Calculated properties

monoclinic MnFe5CoGe (space group P2/m, no. 10) by HSE06 => theoretical energy gap 0.00 eV
trigonal Nb2Mo2SeTe7 (space group P3m1, no. 156) by HSEsol => theoretical energy gap 0.00 eV
trigonal La3YLu2O9 (space group P3m1, no. 156), +1% uniaxial strain along [0001] by PBEsol => theoretical energy gap 3.65 eV
orthorhombic TaCoPtAl5 (space group Pmm2, no. 25) by r²SCAN => theoretical energy gap 0.00 eV
Ti2WSn (space group Cmcm), +2.25% shear strain between [010] and [001] by OFR2 => theoretical energy gap 0.00 eV
tetragonal Sr2CoO2Cl2 (space group I4/mmm, no. 139) by r2SCAN+rVV10 => theoretical energy gap 0.00 eV
tetragonal YBiO4 (space group I41/amd, no. 141), on the lattice of YVO4 by r²SCAN => theoretical energy gap 1.69 eV
CrB-type vanadium monoboride, -1.5% uniaxial strain along [010] by r²SCAN => theoretical energy gap 0.00 eV; vs experimental value: unstrained VB (Cmcm): band gap 0 eV (metallic, no gap)